monoclinic Al₁₁GaMg₁₇ [Cm] by DFT-r2SCAN -> mean Bader effective charge QB of Mg 1.36 e, mean Bader effective charge QB of Ga -2.25 e, mean Bader effective charge QB of Al -1.91 e
YbTi(PO4)2 [C2/m] by r2SCAN+U -> mean Bader effective charge QB of Yb 2.10 e, mean Bader effective charge QB of Ti 2.29 e, mean Bader effective charge QB of P 3.89 e, mean Bader effective charge QB of O -1.52 e
tetragonal Ni₁₄FeW [P4/mmm] by DFT-r2SCAN -> mean Bader effective charge QB of W 0.80 e, mean Bader effective charge QB of Fe 0.61 e, mean Bader effective charge QB of Ni -0.10 e
tetragonal Al₃Fe₄V [P4/mmm] by DFT-r2SCAN -> mean Bader effective charge QB of V 1.00 e, mean Bader effective charge QB of Fe -1.49 e, mean Bader effective charge QB of Al 1.66 e
YSc2As3 [Immm] by DFT-r2SCAN -> mean Bader effective charge QB of Y 1.80 e, mean Bader effective charge QB of Sc 1.69 e, mean Bader effective charge QB of As -1.73 e
rhombohedral GeAs₃ [R3̄m] by r2SCAN+rVV10 -> mean Bader effective charge QB of Ge 0.37 e, mean Bader effective charge QB of As -0.12 e
monoclinic Sn₅Al₂Sr₅ [C2/m] by DFT-r2SCAN -> mean Bader effective charge QB of Sr 1.35 e, mean Bader effective charge QB of Al 0.52 e, mean Bader effective charge QB of Sn -1.56 e
orthorhombic ZnCeCsS₃ [Cmcm] by r2SCAN+rVV10 -> mean Bader effective charge QB of Cs 0.82 e, mean Bader effective charge QB of Ce 1.88 e, mean Bader effective charge QB of Zn 0.85 e, mean Bader effective charge QB of S -1.18 e
Ca2Co(BO3)2 [C2/m] by r2SCAN+U -> mean Bader effective charge QB of Ca 1.63 e, mean Bader effective charge QB of Co 1.44 e, mean Bader effective charge QB of B 2.39 e, mean Bader effective charge QB of O -1.58 e
CrNiRhIr [Pmm2] by DFT-r2SCAN -> mean Bader effective charge QB of Cr 0.99 e, mean Bader effective charge QB of Ni 0.18 e, mean Bader effective charge QB of Rh -0.45 e, mean Bader effective charge QB of Ir -0.71 e
SrRuO3 [R-3c] by DFT-r2SCAN -> mean Bader effective charge QB of Sr 1.63 e, mean Bader effective charge QB of Ru 1.84 e, mean Bader effective charge QB of O -1.16 e
monoclinic Ir₄RaS₈ [C2/m] by DFT-r2SCAN -> mean Bader effective charge QB of Ra 1.51 e, mean Bader effective charge QB of Ir 0.61 e, mean Bader effective charge QB of S -0.49 e
Y6Ru5Ag [Immm] by DFT-r2SCAN -> mean Bader effective charge QB of Y 1.52 e, mean Bader effective charge QB of Ru -1.60 e, mean Bader effective charge QB of Ag -1.11 e
orthorhombic NH₄CsF₂ [Pnma] by DFT-r2SCAN -> mean Bader effective charge QB of Cs 0.91 e, mean Bader effective charge QB of N -1.30 e, mean Bader effective charge QB of H 0.52 e, mean Bader effective charge QB of F -0.85 e
monoclinic hafnium pyroarsenate [P2₁/c] by DFT-r2SCAN -> mean Bader effective charge QB of Hf 2.84 e, mean Bader effective charge QB of As 2.92 e, mean Bader effective charge QB of O -1.24 e
orthorhombic PaCa₂F₁₁ [Ibam] by DFT-r2SCAN -> mean Bader effective charge QB of Ca 1.72 e, mean Bader effective charge QB of Pa 3.36 e, mean Bader effective charge QB of F -0.62 e
CoPt [P4/nmm] by DFT-r2SCAN -> mean Bader effective charge QB of Co 0.31 e, mean Bader effective charge QB of Pt -0.31 e
tetragonal Ag₆BaSb₂ [P4/mmm] by DFT-r2SCAN -> mean Bader effective charge QB of Ba 1.36 e, mean Bader effective charge QB of Ag -0.05 e, mean Bader effective charge QB of Sb -0.53 e
orthorhombic CaGeS₂ [Pmc2₁] by DFT-r2SCAN -> mean Bader effective charge QB of Ca 1.52 e, mean Bader effective charge QB of Ge 0.76 e, mean Bader effective charge QB of S -1.14 e
orthorhombic cesium oxotetrafluorovanadate(V) [Pnma] by DFT-r2SCAN -> mean Bader effective charge QB of Cs 0.96 e, mean Bader effective charge QB of V 2.46 e, mean Bader effective charge QB of O -0.74 e, mean Bader effective charge QB of F -0.67 e
orthorhombic Cu₂Pt₃Mg₂ [Cmmm] by DFT-r2SCAN -> mean Bader effective charge QB of Mg 1.61 e, mean Bader effective charge QB of Pt -1.19 e, mean Bader effective charge QB of Cu 0.16 e
tetragonal ScY₂Ca [P4/mmm] by DFT-r2SCAN -> mean Bader effective charge QB of Ca 1.05 e, mean Bader effective charge QB of Y -0.06 e, mean Bader effective charge QB of Sc -0.92 e
triclinic Nb₉IrS₂₀ [P1̄] by r2SCAN+rVV10 -> mean Bader effective charge QB of Ir 0.51 e, mean Bader effective charge QB of Nb 1.82 e, mean Bader effective charge QB of S -0.85 e
monoclinic Tl₃KCs₂Br₆ [C2/m] by r2SCAN+rVV10 -> mean Bader effective charge QB of Cs 0.82 e, mean Bader effective charge QB of K 0.84 e, mean Bader effective charge QB of Tl 0.66 e, mean Bader effective charge QB of Br -0.74 e